Calculations on Sb4SSe5 in C2/m (-3.6% biaxial strain in the (001) plane) with r2SCAN yield an a-axis length of 17.73 Å, a b-axis lattice constant of 3.904 Å, a unit cell dimension c of 8.231 Å, a theoretical density of 5.444 g/cm3, a mean distance to the closest neighbouring atom of 2.668 Å and a distance from selenium to the closest atom in its first coordination shell of 2.576 Å.
With PBEsol, we obtain for CsAcTe2 in P63/mmc a minimum optical phonon frequency ω_min at the Γ point (imaginary modes negative) of 23.47 cm-1.
With PBEsol, we obtain for CoCu7 in #10 (using the AgCu7 cell parameters) an electronic density of states near the Fermi level (within about 0.2 eV) of 0.602 states/eV per atom, a spin polarisation of the electronic states near the Fermi level of -49.09 % and a largest atomic spin magnetic moment of 1.434 Bohr magnetons.
With r2SCAN, we obtain for Mg5RhCu in #123 an E_form of -0.13 eV per atom.
Calculations on Sr2ZrPbO6 in #51 with TM yield an E_form of -2.64 eV per atom.
Calculations on Al5N3PAs in #160 with HSE06 yield a theoretical E_gap of 0.00 eV.
With PBEsol, we obtain for anti-CdI2-type Ti2O (uniaxial strain ε = +1% along [0001]) an electronic density of states near the Fermi level (within about 0.2 eV) of 0.370 states/eV per atom, a mean carrier speed at the Fermi energy of 3.711 10⁵ m/s, an energy difference ΔE with respect to the unstrained lattice of 1.053 meV per atom and a σ_uniaxial (tensile > 0) of 2.897 GPa.
Calculations on famatinite Cu3SbS4 (uniaxial strain ε = +1.6% along [110]) with r2SCAN yield a mean transverse strain ε_trans of -0.517 %.